- amorphous Al2O3 with an amorphous ZrO2 overlayer, O vacancy (charge +2; 1.9 Å into the amorphous ZrO2 from the interface; nearest its centre are O at 0.8 Å, Zr at 2.1 Å and Zr at 2.2 Å) in a stack: PBEsol on HSE06 geometries (remark: atoms' shifts narrowly missed their lab check; one small model of the interface; includes a wider rearrangement of the stack; atoms move off their sites; the defect has rebonded away from its first site) initial-state O 1s XPS shift produced by the defect at a single atomic site 3.5 Å from its center 0.36 eV, initial-state O 1s XPS shift produced by the defect at a single atomic site 3.6 Å from its center 0.18 eV, initial-state Zr 3d XPS shift produced by the defect at a single atomic site 3.6 Å from its center 0.44 eV, initial-state Al 2p XPS shift produced by the defect at a single atomic site 3.6 Å from its center 0.25 eV, initial-state Zr 3d XPS shift produced by the defect at a single atomic site 3.7 Å from its center 0.20 eV
- amorphous SiO2 with an amorphous Al2O3 overlayer, O vacancy with added 2 H (charge +4; 1.4 Å into the amorphous Al2O3 from the interface; nearest its centre are O at 1.8 Å, H at 2.2 Å and O at 2.2 Å) in a stack: PBEsol on HSE06 geometries (remark: atoms' shifts narrowly missed their lab check; one small model of the interface; includes a wider rearrangement of the stack; an unsure alignment; the passivant doesn't stay bonded at the defect) initial-state O 1s XPS shift produced by the defect at a single atomic site 5.8 Å from its center 2.18 eV, initial-state Al 2p XPS shift produced by the defect at a single atomic site 6.4 Å from its center 1.21 eV